[DFT-r2SCAN] K4Pd2GeSi9S24 (P4/n): B0 = 16 GPa
[DFT-r2SCAN] HfCu2Si2 (Cmcm): formation energy from the elements = -0.4 eV/atom
[r²SCAN+rVV10] Tl2V3HS6 (P63/mcm): magnetization M = 0.0 Bohr magnetons per atom
[r²SCAN+rVV10] Sr6TiSi5O18 (C2): V/N = 15 Å^3/atom
[DFT-r2SCAN] Li8Sr3Ca3Si4N12 (P2): V/N = 12 Å^3/atom
[DFT-r2SCAN] TlVO3 (thallium(I) metavanadate) (P2_1/m): flatness of the equilibrium crystal habit = 1.41, fractional area of the dominant set of symmetry-equivalent faces on the Wulff polyhedron = 34 %
[DFT-r2SCAN] MnFeOs2 (Ama2), (100) surface: N adsorption energy (r2SCAN) = -1.31 eV
[DFT-r2SCAN] Sc3TiTa4C8 (C2/m): G-modulus = 205 GPa, elastic modulus = 488 GPa
[r²SCAN+U] ramsdellite manganese(IV) oxide (Pnma): crystallographic density Dx = 4.83 g/cm3, formation energy ΔEcp relative to the most competing phases = -67 meV atom⁻¹; vs measured: density 4.84 g/cm³ (ramsdellite, calculated from X-ray cell)
[an optimally tuned hybrid (PBE-based)] monoclinic gallium monotelluride: tuned fraction of short-range exact exchange = 28.2 %, WF spread Ω for the orbital used to tune the hybrid = 3.47 Å²
[DFT-r2SCAN] NiZrTe2 (P3m1): crystallographic density Dx = 6.24 g/cm3, cohesive energy = 4.60 eV/atom
[DFT-r2SCAN] CsIr8Zn2Al4As2 (P4/mmm): crystallographic density Dx = 12.07 g/cm3, formation energy ΔEcp relative to the most competing phases = 119 meV atom⁻¹, cohesive energy = 5.38 eV/atom, DOS at EF = 0.36 per eV per atom